First-principles data

formula; system; method; remark; result
bilayer of GaSe-type Ga2SeTe (Te-Ga-Ga-Se from the bottom) on ZrSe2 in AbC AccA stacking; stacking order: bottom → top, anions: uppercase, in-plane lattices: strained to match; HSE06 on r2SCAN+rVV10 geometries; not checked against measurements; calculated band-gap energy 0.46 eV
polar orthorhombic (Pca21) Hf0.5Zr0.5O2 with Gd on 12.5% of the cation sites and compensating vacancies on 3.12% of the O sites; clamped to the polar phase's (001) plane at 0% biaxial strain, in its own lowest orientation, one quasi-random Hf14Zr14Gd4O62 cell; HSE06 on r2SCAN+rVV10 geometries; "not checked against measurements; 4f levels left out"; calculated band-gap energy (counting any defect levels) 5.29 eV
monoclinic (P21/c) ZrO2 with Al on 12.5% of the cation sites and compensating vacancies on 3.12% of the O sites; clamped to the polar phase's (001) plane at +2% biaxial strain, in its own lowest orientation, one quasi-random Zr28Al4O62 cell; HSE06 on r2SCAN+rVV10 geometries; not checked against measurements; calculated band-gap energy (counting any defect levels) 5.25 eV
polar orthorhombic (Pca21) HfO2 with La on 6.25% of the cation sites and Nb on 6.25% of the cation sites; (001) film biaxially strained by +2%, one Hf28La2Nb2O64 SQS, P reversal in 32 f.u., lowest path found, path unconstrained; HSE06 on r2SCAN+rVV10 geometries; -; calculated band-gap energy (at the transition state) 4.72 eV
wurtzite AlN with Be on 12.5% of the cation sites and Sn on 12.5% of the cation sites; stress-free, one quasi-random Al36Be6Sn6N48 cell; HSE06 on r2SCAN+rVV10 geometries; this method missed its lab check; calculated band-gap energy (counting any defect levels) 3.39 eV
polar orthorhombic (Pca21) Hf0.5Zr0.5O2 with Ti on 12.5% of the cation sites; (001) film at -2% biaxial strain, one quasi-random Hf14Zr14Ti4O64 cell, uniform polarization reversal through the tetragonal structure; HSE06 on r2SCAN+rVV10 geometries; -; calculated band-gap energy (at the transition state) 4.68 eV
MoS2 multilayer of 6 layers in the AbA BcB AbA CaC BcB CaC stacking order; stacking order: bottom → top, anions: uppercase; rev-vdW-DF2 with spin-orbit coupling; not checked against measurements; calculated band-gap energy 0.84 eV
AlN (wurtzite), Ca content 16.7% and Hf content 16.7% of cation sites; (0001) epitaxial film, biaxial strain of 0%, alloy modelled by one Al32Ca8Hf8N48 SQS, spatially uniform P reversal passing through hexagonal BN-like layers; HSE06 on r2SCAN+rVV10 geometries; -; calculated band-gap energy (at the transition state) 1.92 eV
HfO2 (orthorhombic, Pca21, polar) with 1.56% of the anions replaced by S; no applied stress or strain, modeled with a Hf32O63S cell; HSE06 on r2SCAN+rVV10 geometries; not checked against measurements; calculated band-gap energy (counting any defect levels) 5.02 eV
antiparallel bilayer of GaSe-type AlSe on GaSe in AbbA BaaB stacking; stacking order: bottom → top, anions: uppercase, in-plane lattices: strained to match; HSE06 on r2SCAN+rVV10 geometries; not checked against measurements; calculated band-gap energy 2.31 eV
polar orthorhombic ZrO2 (space group 29) with cation-site In at 6.25% and compensating O vacancies on 1.56% of the O sublattice; (001) epitaxial film, biaxial strain of +2%, alloy modelled by one Zr30In2O63 SQS, spatially uniform switching via a tetragonal structure; HSE06 on r2SCAN+rVV10 geometries; the tetragonal structure is no minimum here, so the path may pass by others; calculated band-gap energy (at the transition state) 5.02 eV